{"formula": "gallium nitride (GaN)", "case": "Mg_Ga-Zn_Ga, charge 0, spin 1, about Cs symmetry, nucleus: Ga with 4 N at 1.92 to 1.95 Å, 1.92 Å from the atom with the most spin, mean of 2 alike", "xc": "DFT-HSE06", "remark": "probably depends on the cell's size", "⁶⁹Ga quadrupole coupling constant [MHz]": 4.75, "EFG asymmetry parameter η": 0.89, "N↑ − N↓ in the atom's Voronoi cell [electrons]": -0.007, "l = 0 projected spin population in the atom's PAW sphere [electrons]": -0.006, "local p-channel spin population (PAW-sphere projection) [electrons]": -0.011, "atomic d spin population ρd (PAW sphere) [electrons]": 0.010}